Calculated properties

Formula  Case  Theory  Remark  Result
(In, Cl) co-doped rutile TiO2 with 2 In replacing Ti and 2 Cl replacing O in 8 formula units  lowest arrangement found, stress-free, space group Imma, the ideal rutile cell's axes a ≤ b, single domain at 0 K and fixed strain  r2SCAN+rVV10 with PBEsol's Born charges and ε∞  this method missed its lab check; undoped rutile TiO2 comes out much too soft  lowest principal static permittivity 33.3; middle principal static permittivity 35.2; highest principal static permittivity 238
unsupported 8-cation-layer HfO2 (111) slab cleaved from the monoclinic P21/c phase  4 × (O → 2 F) per face per cell, cell area 49 Å²  r2SCAN+rVV10  not checked against measurements  mean bond length of F bound to 3 cations (inside the film) 2.26 Å; mean Bader charge of F bound to 3 cations (inside the film) -0.79 e